| crystal | space group | case | functional | remark | result |
|---|---|---|---|---|---|
| reaction in which the F⁻ anion, accompanied by the NH4⁺ cation, splits the Si–O bond of Si(CH3)2(OH)–OSiH3 (a cluster model of a low-dielectric-constant organosilicate) in water | - | with 3 extra water molecules treated explicitly, 1 mol L⁻¹ preassembled etchant, via an associative pathway | LC-ωPBE-D3(BJ)/SMD//B3LYP-D4 | this method missed its lab check; the change with temperature is unreliable | log10 of the Eyring rate per bond in s⁻¹ (80 °C, 1 mol/L of preassociated etchant) -0.8 |
| dinickel silicide | #62 | point defect Zn_{Ni}, most favorable crystallographically distinct site | DFT-r2SCAN | not checked against measurements | solution energy (against bulk Zn and bulk Ni) 1.20 eV |
| low-density non-crystalline InGaZnO4 (mass density 5.53 g/cm³) | - | Ga atom (bonded to 4 O; 3.93 Å from the defect) at an O vacancy with one H 3.2 Å away (charge -1; as H on metal; the missing O was bonded to 3 In and 1 Ga; the metals nearest to the vacant site are Zn at 1.4 Å, In at 1.8 Å, In at 2.3 Å, Ga at 3.0 Å and Ga at 3.5 Å) | DFT-r2SCAN | not checked against measurements; a learned potential made the glass; metals trap two of the electrons, and in HSE06 such forms are almost never as stable as charge +1; includes a lasting rearrangement of the glass; without the cell's charged background, about 0.2 eV higher per unit of positive charge; with the core hole its sign may differ | initial-state Ga 1s binding-energy shift (relative to its element's mean in the defect-free film) -0.03 eV; initial-state Ga 1s binding-energy shift (relative to the same atom without the defect) -0.34 eV |
| amorphous In-Ga-Zn-O (In:Ga:Zn = 1:2:1) | - | Ga atom (bonded to 4 O; 3.19 Å from the defect) at interstitial H (charge -1; as H on metal; nearest metals Ga at 1.6 Å, Zn at 2.6 Å, Ga at 2.8 Å, Zn at 2.9 Å and In at 3.0 Å) | LAK on r2SCAN geometries | such values missed their lab check; a learned potential made the glass; usually not the lowest form at this charge; includes a lasting rearrangement of the glass | quadrupole coupling C_Q of ⁷¹Ga 26.6 MHz |